Task: estimate the r2SCAN+rVV10 result for the reaction Si-Si + NH3 → Si-NH2 + H-Si of one molecule with one Si-Si bond in Si-rich a-SiN:H with 13 at.% H (Si52N56H16 model) (at one 2.37 Å bond picked for a low product, with the attacked Si bonded to 3 N and 1 Si, and the leaving Si to 3 N and 1 Si at angles of 98°, 98° and 117° to the bond, with the molecule beside it, before it reacts) (remark: the glass is a bond-switching model; other bonds change too).
Answer: distance from the attacked Si to the leaving Si 2.37 Å, distance from the attacked Si to the molecule's N 2.75 Å, distance from the molecule's N to the transferred H 1.03 Å and distance from the leaving Si to the transferred H 3.58 Å